| crystal | symmetry | case | functional | remark | result | expt. |
|---|---|---|---|---|---|---|
| 2H-Se$_2$W | - | - | r2SCAN+D3(BJ) | - | lattice constant a 3.297 Å; lattice constant c 13.07 Å | a = 3.28, c = 12.98 Å (hexagonal) |
| orthorhombic Fe$_3$Pd$_{13}$ | Amm2 | - | HSEsol | - | density of states within about 0.4 eV of the Fermi level 0.427 states/eV per atom; spin polarisation near the Fermi level -50.83 %; largest spin moment on one atom 3.818 μB | - |
| α-B$_2$Mo | - | potassium at the molybdenum position, 1 in 8 | GGA-PBEsol | - | substitution energy 3.98 eV | - |
| monoclinic La$_3$O$_{12}$Y$_5$ | Pm | - | HSE | - | calculated band gap 3.88 eV | - |
| SSr | - | thin film exposing the (001) face, about 15 Å thick, with Cd for the outermost Sr | GGA-PBEsol | - | mean distance to the nearest neighbour 2.785 Å; height between the outermost atoms 11.81 Å; distance from a replaced site to the nearest atom of the rest of the film 2.610 Å | - |
| monoclinic Ca$_7$CuO$_{12}$Pt$_2$ | C2 | hydrogen at the oxygen position (site 3 of 6), 1 in 24 | PBEsol+DMFT | - | largest lasting moment of a d shell in the paramagnet 0.878 μB; largest instantaneous moment of a d shell 0.956 μB | - |
| monoclinic Al$_4$Mo | Cm | zinc at the aluminum position (site 1 of 7), 1 in 24 | r²SCAN | - | density of states within about 0.4 eV of the Fermi level 0.377 states/eV per atom | - |
| rhombohedral MoO$_6$TiV$_2$ | R3 | tantalum at the titanium position, 1 in 4 | r²SCAN | doubtful | calculated widest gap near the Fermi level 0.584 eV; calculated gap between filled and empty levels 0.000 eV | - |
| tetragonal CdSe$_4$Y$_2$ | I4$_1$/amd | sulfur at the selenium position, 1 in 16 | SevenNet-0+D3(BJ) (machine-learned potential) | - | substitution energy -0.42 eV | - |
| CdAlInO4 | Imma | - | r²SCAN | doubtful | hole mass (harmonic mean over directions) 1.442 m_e | - |
| monoclinic Cu$_3$In | C2/m | gallium at the indium position, 1 in 8 | HSE | - | density of states within about 0.4 eV of the Fermi level 0.229 states/eV per atom | - |
| hexagonal Ag$_2$Sn | P$\bar{6}$2m | neutral silver vacancy defect (13-fold site), 27-atom cell, Sn-rich | LDA | doubtful: it includes the strain energy of another functional's geometry | defect formation energy 0.28 eV | - |
| Y6PdBi2 | P31m | - | r2SCAN-L | - | density of states within about 0.4 eV of the Fermi level 1.208 states/eV per atom | - |
| tetragonal AgCaLaY(110) | P4mm | 12.8 Å film | r2SCAN+D3(BJ)-ATM | - | density of states within about 0.2 eV of the Fermi level 1.076 states/eV per atom | - |
| In5AsSb4 | Cm | neutral In-on-Sb antisite (site 2 of 4), 30-atom cell | r²SCAN | - | mean outward shift of the defect site's first shell of neighbours -0.036 Å; largest shift of a host atom 0.080 Å | - |
| tetragonal CuGaHg$_2$Te$_4$ | I$\bar{4}$2m | nickel at the copper position, 1 in 4 | r²SCAN | - | calculated gap between filled and empty levels 0.000 eV | - |